Simulation summary

According to optB88-vdW, TaW6Al in R-3m has a density of electronic states g(E) within roughly 0.2 eV on either side of the Fermi level of 0.637 states/eV per atom.

At the rev-vdW-DF2 level, PdNSe2F6 in Cmmm shows a density of electronic states g(E) within roughly 0.2 eV on either side of the Fermi level of 0.184 states/eV per atom.

According to BEEF-vdW, IrNiCu3Al5 in P4mm, #99 has a density of electronic states g(E) within roughly 0.2 eV on either side of the Fermi level of 0.323 states/eV per atom.

According to OFR2, Ti6AlSn in Pmm2 has a density of electronic states g(E) within roughly 0.2 eV on either side of the Fermi level of 0.934 states/eV per atom.

According to MGGAC, Ag9Li in Pmmm (on the lattice of Ag9Cu) (remark: doubtful: the k-mesh, or the interpolation on it, may be too coarse) has a density of electronic states g(E) within roughly 0.2 eV on either side of the Fermi level of 0.253 states/eV per atom.

According to LDA, HfCr2N in Cmmm has a density of electronic states g(E) within roughly 0.2 eV on either side of the Fermi level of 0.968 states/eV per atom and a Fermi-surface average of v_F of 2.190 10⁵ m/s.

According to AM05, LaZrAs2 in R-3m has a density of electronic states g(E) within roughly 0.2 eV on either side of the Fermi level of 0.455 states/eV per atom and a Fermi-surface average of v_F of 5.409 10⁵ m/s.

According to PBEsol, Y3Ag4Al2 in C2/m has a density of electronic states g(E) within roughly 0.2 eV on either side of the Fermi level of 0.649 states/eV per atom.

At the r²SCAN level, Mo2NiCo in P4/mmm, #123 (fixed Mo2RhCo cell) shows a density of electronic states g(E) within roughly 0.2 eV on either side of the Fermi level of 0.814 states/eV per atom, a spin polarization near E_F of 16.02 %, an arithmetic mean of the Voigt and Reuss shear moduli of 92.30 GPa, a VRH Young's modulus of 236.0 GPa, an elastic stiffness coefficient c11 of 241.1 GPa and an elastic stiffness coefficient c12 of 171.3 GPa.

At the PBEsol level, Pt3Al5 in Cmmm, #65 shows a density of electronic states g(E) within roughly 0.2 eV on either side of the Fermi level of 0.259 states/eV per atom, an arithmetic mean of the Voigt and Reuss shear moduli of 54.37 GPa, a VRH Young's modulus of 147.2 GPa, a Poisson's ratio from the Hill-averaged bulk and shear moduli of 0.353, a polycrystalline P-wave velocity of 4.823 km s⁻¹ and a transverse wave speed c_T in a polycrystalline solid of 2.297 km s⁻¹.

At the BEEF-vdW level, ZrVNi2Ge4 in P4mm, #99 shows a density of electronic states g(E) within roughly 0.2 eV on either side of the Fermi level of 0.699 states/eV per atom, a spin polarization near E_F of -14.45 % and a maximum local spin moment of 0.531 μB.

At the TPSS level, InVF6 in Fm-3m (on the lattice of LuVF6) (remark: doubtful: the average over energy may be far from the value at the Fermi level itself, and can even change the other way) shows a density of electronic states g(E) within roughly 0.2 eV on either side of the Fermi level of 1.017 states/eV per atom.